DFT results

- RbK2Mn2F7 [I4/mmm, No. 139], Al replacing Mn, 1 of 4 replaced: WC (remark: not the ground state; doubtful: it includes the strain energy of another functional's geometry) substitutional energy -1.2 eV
- BaTeO4 [P21/c], (001) surface, 6.8 Å film: DFT (PBEsol) surface energy γ 0.5 J m-2